DFT results

## ordered In0.5Ga0.5Se, two-dimensional structure, biaxially strained in plane by +4.8%
WC results
CBM depth below vacuum: 4.85 eV

## NbC (P-6m2, no. 187)
SCAN results
remark: doubtful: it includes the strain energy of another functional's geometry
formation energy: -0.20 eV per atom
measured: NbC (Fm-3m): formation enthalpy -138.9 kJ/mol (298 K)